{"compound": "Li2La2Si3", "space_group": "Cmcm", "system": "r2SCAN structure, axes a < c < b", "method": "HSE06 + Boltzmann transport with a constant mean free path", "remark": "not checked against measurements", "transverse orbital magnetoresistance ratio averaged over three axes for field times mean free path of 100 T nm [%]": 10, "transverse orbital magnetoresistance ratio averaged over three axes for field times mean free path of 1000 T nm [%]": 250, "longitudinal Lorentz-force magnetoresistance Δρ/ρ0 (three-axis mean, B × mean free path = 100 T nm) [%]": 4.6, "longitudinal Lorentz-force magnetoresistance Δρ/ρ0 (three-axis mean, B × mean free path = 1000 T nm) [%]": 51}
{"compound": "orthorhombic AlPtY", "space_group": "#62", "system": "r2SCAN structure, axes b < a < c", "method": "LAK + Boltzmann transport with a constant mean free path", "remark": "not checked against measurements", "transverse orbital magnetoresistance ratio averaged over three axes for field times mean free path of 100 T nm [%]": 2.0, "transverse orbital magnetoresistance ratio averaged over three axes for field times mean free path of 1000 T nm [%]": 45, "longitudinal Lorentz-force magnetoresistance Δρ/ρ0 (three-axis mean, B × mean free path = 100 T nm) [%]": 0.88, "longitudinal Lorentz-force magnetoresistance Δρ/ρ0 (three-axis mean, B × mean free path = 1000 T nm) [%]": 14}
{"compound": "hexagonal Li3Sn4Zn2", "space_group": "#194", "system": "r2SCAN structure", "method": "r2SCAN + Boltzmann transport with a constant mean free path", "remark": "not checked against measurements", "transverse orbital magnetoresistance ratio averaged over three axes for field times mean free path of 100 T nm [%]": 3.6, "transverse orbital magnetoresistance ratio averaged over three axes for field times mean free path of 1000 T nm [%]": 64, "longitudinal Lorentz-force magnetoresistance Δρ/ρ0 (three-axis mean, B × mean free path = 100 T nm) [%]": 1.1, "longitudinal Lorentz-force magnetoresistance Δρ/ρ0 (three-axis mean, B × mean free path = 1000 T nm) [%]": 12}
{"compound": "orthorhombic AuCaSn", "space_group": "#44", "system": "r2SCAN structure, axes a < b < c", "method": "HSE06 + Boltzmann transport with a constant mean free path", "remark": "not checked against measurements", "transverse orbital magnetoresistance ratio averaged over three axes for field times mean free path of 100 T nm [%]": 0.94, "transverse orbital magnetoresistance ratio averaged over three axes for field times mean free path of 1000 T nm [%]": 31, "longitudinal Lorentz-force magnetoresistance Δρ/ρ0 (three-axis mean, B × mean free path = 100 T nm) [%]": 0.25, "longitudinal Lorentz-force magnetoresistance Δρ/ρ0 (three-axis mean, B × mean free path = 1000 T nm) [%]": 5.2}
{"compound": "monoclinic P2Pt5", "space_group": "#15", "system": "r2SCAN structure, axes b < c < a", "method": "PBEsol + Boltzmann transport with a constant mean free path", "remark": "not checked against measurements", "transverse orbital magnetoresistance ratio averaged over three axes for field times mean free path of 100 T nm [%]": 4.4, "transverse orbital magnetoresistance ratio averaged over three axes for field times mean free path of 1000 T nm [%]": 92, "longitudinal Lorentz-force magnetoresistance Δρ/ρ0 (three-axis mean, B × mean free path = 100 T nm) [%]": 1.8, "longitudinal Lorentz-force magnetoresistance Δρ/ρ0 (three-axis mean, B × mean free path = 1000 T nm) [%]": 32}
{"compound": "cubic LaRu4Sb12", "space_group": "#204", "system": "r2SCAN structure", "method": "PBEsol + Boltzmann transport with a constant mean free path", "remark": "not checked against measurements", "transverse orbital magnetoresistance ratio averaged over three axes for field times mean free path of 100 T nm [%]": 2.1, "transverse orbital magnetoresistance ratio averaged over three axes for field times mean free path of 1000 T nm [%]": 63, "longitudinal Lorentz-force magnetoresistance Δρ/ρ0 (three-axis mean, B × mean free path = 100 T nm) [%]": 1.3, "longitudinal Lorentz-force magnetoresistance Δρ/ρ0 (three-axis mean, B × mean free path = 1000 T nm) [%]": 27}
{"compound": "FeSi-type GaPt", "system": "r2SCAN structure", "method": "PBEsol + Boltzmann transport with a constant mean free path", "remark": "not checked against measurements", "transverse orbital magnetoresistance ratio averaged over three axes for field times mean free path of 100 T nm [%]": 1.7, "transverse orbital magnetoresistance ratio averaged over three axes for field times mean free path of 1000 T nm [%]": 76, "longitudinal Lorentz-force magnetoresistance Δρ/ρ0 (three-axis mean, B × mean free path = 100 T nm) [%]": 0.37, "longitudinal Lorentz-force magnetoresistance Δρ/ρ0 (three-axis mean, B × mean free path = 1000 T nm) [%]": 9.0}
{"compound": "orthorhombic Ca2Cu", "space_group": "#62", "system": "r2SCAN structure, axes b < a < c", "method": "PBEsol + Boltzmann transport with a constant mean free path", "remark": "not checked against measurements; without dispersion, so weakly bound layers or chains may lie too far apart", "transverse orbital magnetoresistance ratio averaged over three axes for field times mean free path of 100 T nm [%]": 4.2, "transverse orbital magnetoresistance ratio averaged over three axes for field times mean free path of 1000 T nm [%]": 93, "longitudinal Lorentz-force magnetoresistance Δρ/ρ0 (three-axis mean, B × mean free path = 100 T nm) [%]": 1.5, "longitudinal Lorentz-force magnetoresistance Δρ/ρ0 (three-axis mean, B × mean free path = 1000 T nm) [%]": 29}
{"compound": "orthorhombic Al2Ca3Si2", "space_group": "#71", "system": "r2SCAN structure, axes a < b < c", "method": "HSE06 + Boltzmann transport with a constant mean free path", "remark": "not checked against measurements", "transverse orbital magnetoresistance ratio averaged over three axes for field times mean free path of 100 T nm [%]": 0.64, "transverse orbital magnetoresistance ratio averaged over three axes for field times mean free path of 1000 T nm [%]": 28, "longitudinal Lorentz-force magnetoresistance Δρ/ρ0 (three-axis mean, B × mean free path = 100 T nm) [%]": 0.40, "longitudinal Lorentz-force magnetoresistance Δρ/ρ0 (three-axis mean, B × mean free path = 1000 T nm) [%]": 13}
{"compound": "CrSi2-type tantalum digermanide", "system": "r2SCAN structure", "method": "r2SCAN + SOC + Boltzmann transport with a constant mean free path", "remark": "not checked against measurements", "transverse orbital magnetoresistance ratio averaged over three axes for field times mean free path of 100 T nm [%]": 1.5, "transverse orbital magnetoresistance ratio averaged over three axes for field times mean free path of 1000 T nm [%]": 39, "longitudinal Lorentz-force magnetoresistance Δρ/ρ0 (three-axis mean, B × mean free path = 100 T nm) [%]": 0.62, "longitudinal Lorentz-force magnetoresistance Δρ/ρ0 (three-axis mean, B × mean free path = 1000 T nm) [%]": 15}
{"compound": "rhombohedral NaS2Sn", "space_group": "#166", "system": "r2SCAN structure", "method": "r2SCAN + Boltzmann transport with a constant mean free path", "remark": "not checked against measurements; the lattice has imaginary phonons at 295 K in one or more functionals", "transverse orbital magnetoresistance ratio averaged over three axes for field times mean free path of 100 T nm [%]": 0.30, "transverse orbital magnetoresistance ratio averaged over three axes for field times mean free path of 1000 T nm [%]": 18, "longitudinal Lorentz-force magnetoresistance Δρ/ρ0 (three-axis mean, B × mean free path = 100 T nm) [%]": 0.22, "longitudinal Lorentz-force magnetoresistance Δρ/ρ0 (three-axis mean, B × mean free path = 1000 T nm) [%]": 12}
{"compound": "cubic LaB6 (lanthanum hexaboride)", "space_group": "#221", "system": "r2SCAN structure", "method": "r2SCAN + Boltzmann transport with a constant mean free path", "remark": "not checked against measurements", "transverse orbital magnetoresistance ratio averaged over three axes for field times mean free path of 100 T nm [%]": 1.1, "transverse orbital magnetoresistance ratio averaged over three axes for field times mean free path of 1000 T nm [%]": 17, "longitudinal Lorentz-force magnetoresistance Δρ/ρ0 (three-axis mean, B × mean free path = 100 T nm) [%]": 1.2, "longitudinal Lorentz-force magnetoresistance Δρ/ρ0 (three-axis mean, B × mean free path = 1000 T nm) [%]": 16}
{"compound": "C15 Al2La", "system": "r2SCAN structure", "method": "r2SCAN + SOC + Boltzmann transport with a constant mean free path", "remark": "not checked against measurements", "transverse orbital magnetoresistance ratio averaged over three axes for field times mean free path of 100 T nm [%]": 1.7, "transverse orbital magnetoresistance ratio averaged over three axes for field times mean free path of 1000 T nm [%]": 39, "longitudinal Lorentz-force magnetoresistance Δρ/ρ0 (three-axis mean, B × mean free path = 100 T nm) [%]": 0.58, "longitudinal Lorentz-force magnetoresistance Δρ/ρ0 (three-axis mean, B × mean free path = 1000 T nm) [%]": 14}
{"compound": "orthorhombic Al2Ba3Sn2", "space_group": "#71", "system": "r2SCAN structure, axes a < b < c", "method": "LAK + Boltzmann transport with a constant mean free path", "remark": "not checked against measurements", "transverse orbital magnetoresistance ratio averaged over three axes for field times mean free path of 100 T nm [%]": 0.91, "transverse orbital magnetoresistance ratio averaged over three axes for field times mean free path of 1000 T nm [%]": 44, "longitudinal Lorentz-force magnetoresistance Δρ/ρ0 (three-axis mean, B × mean free path = 100 T nm) [%]": 0.22, "longitudinal Lorentz-force magnetoresistance Δρ/ρ0 (three-axis mean, B × mean free path = 1000 T nm) [%]": 6.6}
{"compound": "tetragonal CoLaSi3", "space_group": "#107", "system": "r2SCAN structure", "method": "PBEsol + Boltzmann transport with a constant mean free path", "remark": "not checked against measurements", "transverse orbital magnetoresistance ratio averaged over three axes for field times mean free path of 100 T nm [%]": 0.94, "transverse orbital magnetoresistance ratio averaged over three axes for field times mean free path of 1000 T nm [%]": 34, "longitudinal Lorentz-force magnetoresistance Δρ/ρ0 (three-axis mean, B × mean free path = 100 T nm) [%]": 0.37, "longitudinal Lorentz-force magnetoresistance Δρ/ρ0 (three-axis mean, B × mean free path = 1000 T nm) [%]": 11}
{"compound": "hexagonal Nb3S6Sn", "space_group": "#193", "system": "r2SCAN structure", "method": "r2SCAN + SOC + Boltzmann transport with a constant mean free path", "remark": "not checked against measurements", "transverse orbital magnetoresistance ratio averaged over three axes for field times mean free path of 100 T nm [%]": 3.2, "transverse orbital magnetoresistance ratio averaged over three axes for field times mean free path of 1000 T nm [%]": 85, "longitudinal Lorentz-force magnetoresistance Δρ/ρ0 (three-axis mean, B × mean free path = 100 T nm) [%]": 0.072, "longitudinal Lorentz-force magnetoresistance Δρ/ρ0 (three-axis mean, B × mean free path = 1000 T nm) [%]": 0.51}
{"compound": "YRu2P2", "space_group": "I4/mmm", "system": "r2SCAN structure", "method": "r2SCAN + SOC + Boltzmann transport with a constant mean free path", "remark": "not checked against measurements", "transverse orbital magnetoresistance ratio averaged over three axes for field times mean free path of 100 T nm [%]": 0.73, "transverse orbital magnetoresistance ratio averaged over three axes for field times mean free path of 1000 T nm [%]": 17, "longitudinal Lorentz-force magnetoresistance Δρ/ρ0 (three-axis mean, B × mean free path = 100 T nm) [%]": 0.43, "longitudinal Lorentz-force magnetoresistance Δρ/ρ0 (three-axis mean, B × mean free path = 1000 T nm) [%]": 10}
{"compound": "orthorhombic AlAuY", "space_group": "#62", "system": "r2SCAN structure, axes b < a < c", "method": "r2SCAN + Boltzmann transport with a constant mean free path", "remark": "not checked against measurements", "transverse orbital magnetoresistance ratio averaged over three axes for field times mean free path of 100 T nm [%]": 2.3, "transverse orbital magnetoresistance ratio averaged over three axes for field times mean free path of 1000 T nm [%]": 51, "longitudinal Lorentz-force magnetoresistance Δρ/ρ0 (three-axis mean, B × mean free path = 100 T nm) [%]": 1.3, "longitudinal Lorentz-force magnetoresistance Δρ/ρ0 (three-axis mean, B × mean free path = 1000 T nm) [%]": 24}
{"compound": "orthorhombic Rh3Si2Y", "space_group": "#74", "system": "r2SCAN structure, axes c < a < b", "method": "r2SCAN + Boltzmann transport with a constant mean free path", "remark": "not checked against measurements", "transverse orbital magnetoresistance ratio averaged over three axes for field times mean free path of 100 T nm [%]": 2.2, "transverse orbital magnetoresistance ratio averaged over three axes for field times mean free path of 1000 T nm [%]": 70, "longitudinal Lorentz-force magnetoresistance Δρ/ρ0 (three-axis mean, B × mean free path = 100 T nm) [%]": 0.81, "longitudinal Lorentz-force magnetoresistance Δρ/ρ0 (three-axis mean, B × mean free path = 1000 T nm) [%]": 14}
{"compound": "CoSn-type PbRh", "system": "r2SCAN structure", "method": "r2SCAN + SOC + Boltzmann transport with a constant mean free path", "remark": "not checked against measurements", "transverse orbital magnetoresistance ratio averaged over three axes for field times mean free path of 100 T nm [%]": 0.67, "transverse orbital magnetoresistance ratio averaged over three axes for field times mean free path of 1000 T nm [%]": 22, "longitudinal Lorentz-force magnetoresistance Δρ/ρ0 (three-axis mean, B × mean free path = 100 T nm) [%]": 0.28, "longitudinal Lorentz-force magnetoresistance Δρ/ρ0 (three-axis mean, B × mean free path = 1000 T nm) [%]": 11}
{"compound": "orthorhombic Ge3NiY", "space_group": "#65", "system": "r2SCAN structure, axes a < c < b", "method": "r2SCAN + SOC + Boltzmann transport with a constant mean free path", "remark": "not checked against measurements", "transverse orbital magnetoresistance ratio averaged over three axes for field times mean free path of 100 T nm [%]": 2.2, "transverse orbital magnetoresistance ratio averaged over three axes for field times mean free path of 1000 T nm [%]": 62, "longitudinal Lorentz-force magnetoresistance Δρ/ρ0 (three-axis mean, B × mean free path = 100 T nm) [%]": 0.84, "longitudinal Lorentz-force magnetoresistance Δρ/ρ0 (three-axis mean, B × mean free path = 1000 T nm) [%]": 17}
{"compound": "tetragonal LaNi2Sn2", "space_group": "#129", "system": "r2SCAN structure", "method": "r2SCAN + Boltzmann transport with a constant mean free path", "remark": "not checked against measurements", "transverse orbital magnetoresistance ratio averaged over three axes for field times mean free path of 100 T nm [%]": 2.3, "transverse orbital magnetoresistance ratio averaged over three axes for field times mean free path of 1000 T nm [%]": 52, "longitudinal Lorentz-force magnetoresistance Δρ/ρ0 (three-axis mean, B × mean free path = 100 T nm) [%]": 0.85, "longitudinal Lorentz-force magnetoresistance Δρ/ρ0 (three-axis mean, B × mean free path = 1000 T nm) [%]": 12}
{"compound": "cubic CdRuY4", "space_group": "#216", "system": "r2SCAN structure", "method": "LAK + Boltzmann transport with a constant mean free path", "remark": "not checked against measurements", "transverse orbital magnetoresistance ratio averaged over three axes for field times mean free path of 100 T nm [%]": 7.4, "transverse orbital magnetoresistance ratio averaged over three axes for field times mean free path of 1000 T nm [%]": 180, "longitudinal Lorentz-force magnetoresistance Δρ/ρ0 (three-axis mean, B × mean free path = 100 T nm) [%]": 3.1, "longitudinal Lorentz-force magnetoresistance Δρ/ρ0 (three-axis mean, B × mean free path = 1000 T nm) [%]": 27}
{"compound": "Sc2Ir", "space_group": "Fd-3m", "system": "r2SCAN structure", "method": "r2SCAN + Boltzmann transport with a constant mean free path", "remark": "not checked against measurements", "transverse orbital magnetoresistance ratio averaged over three axes for field times mean free path of 100 T nm [%]": 2.7, "transverse orbital magnetoresistance ratio averaged over three axes for field times mean free path of 1000 T nm [%]": 61, "longitudinal Lorentz-force magnetoresistance Δρ/ρ0 (three-axis mean, B × mean free path = 100 T nm) [%]": 1.3, "longitudinal Lorentz-force magnetoresistance Δρ/ρ0 (three-axis mean, B × mean free path = 1000 T nm) [%]": 17}
{"compound": "tetragonal AuNa2", "space_group": "#140", "system": "r2SCAN structure", "method": "PBEsol + Boltzmann transport with a constant mean free path", "remark": "not checked against measurements", "transverse orbital magnetoresistance ratio averaged over three axes for field times mean free path of 100 T nm [%]": 2.2, "transverse orbital magnetoresistance ratio averaged over three axes for field times mean free path of 1000 T nm [%]": 47, "longitudinal Lorentz-force magnetoresistance Δρ/ρ0 (three-axis mean, B × mean free path = 100 T nm) [%]": 1.3, "longitudinal Lorentz-force magnetoresistance Δρ/ρ0 (three-axis mean, B × mean free path = 1000 T nm) [%]": 16}
{"compound": "tetragonal Au2Y", "space_group": "#139", "system": "r2SCAN structure", "method": "LAK + Boltzmann transport with a constant mean free path", "remark": "not checked against measurements", "transverse orbital magnetoresistance ratio averaged over three axes for field times mean free path of 100 T nm [%]": 0.53, "transverse orbital magnetoresistance ratio averaged over three axes for field times mean free path of 1000 T nm [%]": 21, "longitudinal Lorentz-force magnetoresistance Δρ/ρ0 (three-axis mean, B × mean free path = 100 T nm) [%]": 0.25, "longitudinal Lorentz-force magnetoresistance Δρ/ρ0 (three-axis mean, B × mean free path = 1000 T nm) [%]": 12}
{"compound": "cubic K (potassium)", "space_group": "#229", "system": "r2SCAN structure", "method": "PBEsol + Boltzmann transport with a constant mean free path", "remark": "not checked against measurements", "transverse orbital magnetoresistance ratio averaged over three axes for field times mean free path of 100 T nm [%]": 0.00, "transverse orbital magnetoresistance ratio averaged over three axes for field times mean free path of 1000 T nm [%]": 0.003, "longitudinal Lorentz-force magnetoresistance Δρ/ρ0 (three-axis mean, B × mean free path = 100 T nm) [%]": 0.00, "longitudinal Lorentz-force magnetoresistance Δρ/ρ0 (three-axis mean, B × mean free path = 1000 T nm) [%]": 0.001}
{"compound": "η-AuSn4", "space_group": "Ccce", "system": "r2SCAN structure, axes c < a < b", "method": "r2SCAN + SOC + Boltzmann transport with a constant mean free path", "remark": "not checked against measurements", "transverse orbital magnetoresistance ratio averaged over three axes for field times mean free path of 100 T nm [%]": 4.3, "transverse orbital magnetoresistance ratio averaged over three axes for field times mean free path of 1000 T nm [%]": 86, "longitudinal Lorentz-force magnetoresistance Δρ/ρ0 (three-axis mean, B × mean free path = 100 T nm) [%]": 1.9, "longitudinal Lorentz-force magnetoresistance Δρ/ρ0 (three-axis mean, B × mean free path = 1000 T nm) [%]": 30}
{"compound": "YIrGe", "space_group": "Pnma", "system": "r2SCAN structure, axes b < a < c", "method": "r2SCAN + SOC + Boltzmann transport with a constant mean free path", "remark": "not checked against measurements", "transverse orbital magnetoresistance ratio averaged over three axes for field times mean free path of 100 T nm [%]": 0.98, "transverse orbital magnetoresistance ratio averaged over three axes for field times mean free path of 1000 T nm [%]": 33, "longitudinal Lorentz-force magnetoresistance Δρ/ρ0 (three-axis mean, B × mean free path = 100 T nm) [%]": 0.30, "longitudinal Lorentz-force magnetoresistance Δρ/ρ0 (three-axis mean, B × mean free path = 1000 T nm) [%]": 9.4}
{"compound": "tetragonal As2CuLu", "space_group": "#129", "system": "r2SCAN structure", "method": "r2SCAN + SOC + Boltzmann transport with a constant mean free path", "remark": "not checked against measurements", "transverse orbital magnetoresistance ratio averaged over three axes for field times mean free path of 100 T nm [%]": 1.7, "transverse orbital magnetoresistance ratio averaged over three axes for field times mean free path of 1000 T nm [%]": 57, "longitudinal Lorentz-force magnetoresistance Δρ/ρ0 (three-axis mean, B × mean free path = 100 T nm) [%]": 0.65, "longitudinal Lorentz-force magnetoresistance Δρ/ρ0 (three-axis mean, B × mean free path = 1000 T nm) [%]": 10}
{"compound": "AlB2-type BaGa2", "space_group": "P6/mmm", "system": "r2SCAN structure", "method": "r2SCAN + SOC + Boltzmann transport with a constant mean free path", "remark": "not checked against measurements", "transverse orbital magnetoresistance ratio averaged over three axes for field times mean free path of 100 T nm [%]": 1.0, "transverse orbital magnetoresistance ratio averaged over three axes for field times mean free path of 1000 T nm [%]": 27, "longitudinal Lorentz-force magnetoresistance Δρ/ρ0 (three-axis mean, B × mean free path = 100 T nm) [%]": 0.20, "longitudinal Lorentz-force magnetoresistance Δρ/ρ0 (three-axis mean, B × mean free path = 1000 T nm) [%]": 7.4}
{"compound": "orthorhombic Cu4Si4Zr3", "space_group": "#71", "system": "r2SCAN structure, axes a < b < c", "method": "HSE06 + Boltzmann transport with a constant mean free path", "remark": "not checked against measurements", "transverse orbital magnetoresistance ratio averaged over three axes for field times mean free path of 100 T nm [%]": 1.6, "transverse orbital magnetoresistance ratio averaged over three axes for field times mean free path of 1000 T nm [%]": 46, "longitudinal Lorentz-force magnetoresistance Δρ/ρ0 (three-axis mean, B × mean free path = 100 T nm) [%]": 0.87, "longitudinal Lorentz-force magnetoresistance Δρ/ρ0 (three-axis mean, B × mean free path = 1000 T nm) [%]": 17}